Calculated properties

[LAK on r²SCAN geometries] In-Ga-Zn oxide (amorphous, 2:1:2 metal atomic ratio), O atom (bonded to 2 In and 1 Ga; 3.39 Å from the defect) at interstitial H (charge -1; as a hydroxyl; nearest metals In at 2.6 Å, In at 2.6 Å, Zn at 2.8 Å, In at 2.9 Å and Zn at 3.1 Å) (remark: such values missed their lab check; a learned potential made the glass; it may ionize in a larger cell; metals trap two of the electrons, and in HSE06 such forms are almost never as stable as charge +1): quadrupole coupling C_Q of ¹⁷O = 4.00 MHz
[r2SCAN] amorphous ternary oxide containing indium and gallium in a mole ratio of 1 to 5, O atom (bonded to 1 In and 2 Ga; 2.89 Å from the defect) at an O vacancy holding two H (charge 0; as two H on metals; the missing O was bonded to 3 Ga; nearest metals Ga at 1.9 Å, Ga at 2.0 Å, Ga at 2.1 Å, Ga at 3.7 Å and Ga at 3.9 Å) (remark: not checked against measurements; a learned potential made the glass; with the core hole its sign may differ): initial-state O 1s binding-energy shift (relative to its element's mean in the defect-free film) = 0.51 eV, initial-state O 1s binding-energy shift (relative to the same atom without the defect) = 0.17 eV
[HSE06] V_Ga near the interface of Al2O3 with the As-terminated (001) face of In0.5Ga0.5As, 8.4 Å into the In0.5Ga0.5As from interface 2, the lower As-terminated (001) face of In0.5Ga0.5As against Al2O3, at a site bonded to 4 As (remark: one site in one model; one charge is only metastable; the defect moves or rebonds away from this site; not converged with the cell's size; this method missed its lab check): transition level above valence band of In0.5Ga0.5As (+1/0) = 1.01 eV, transition level below conduction band of In0.5Ga0.5As (+1/0) = -0.49 eV, transition level above valence band of amorphous Al2O3 (+1/0) = 4.60 eV, transition level below conduction band of amorphous Al2O3 (+1/0) = 0.84 eV, transition level above valence band of In0.5Ga0.5As (+1/-3) = 0.59 eV, transition level below conduction band of In0.5Ga0.5As (+1/-3) = -0.07 eV
[r2SCAN] antipolar orthorhombic (Pbca) Hf0.5Zr0.5O2 doped with 6.25 cat.% Mg, charge-compensated by oxygen vacancies on 3.12% of the O sites, clamped to the polar phase's (001) plane at -2% biaxial strain, in its own lowest orientation, one quasi-random Hf15Zr15Mg2O62 cell (remark: not checked against measurements): shortest edge of the pseudocubic cell = 4.955 Å, middle edge of the pseudocubic cell = 5.132 Å, longest edge of the pseudocubic cell = 5.233 Å